Computed values

| compound | symmetry | method | result |
|---|---|---|---|
| Fe₄Pd₁₅Pt | P4/mmm | r²SCAN | sizes of spin moments (with spin-orbit coupling, Fe) 3.57 μB; sizes of spin moments (with spin-orbit coupling, Pt) 0.19 μB; net spin moment (with spin-orbit coupling) 19.12 μB per formula unit |
| Sc₆BBi₂ | Fm3̄m | r²SCAN | sizes of spin moments (with spin-orbit coupling, Sc) 0.32 μB; sizes of spin moments (with spin-orbit coupling, B) 0.15 μB; net spin moment (with spin-orbit coupling) 4.17 μB per formula unit |
| Cr₃Sn₂Se₆ | C2/m | r²SCAN | sizes of spin moments (with spin-orbit coupling, Cr) 3.24 μB; net spin moment (with spin-orbit coupling) 10.05 μB per formula unit |
| SrPuN₂ | P6₃/mmc | r²SCAN | sizes of spin moments (with spin-orbit coupling, Pu) 3.58 μB; sizes of spin moments (with spin-orbit coupling, N) 0.17 μB; net spin moment (with spin-orbit coupling) 3.85 μB per formula unit |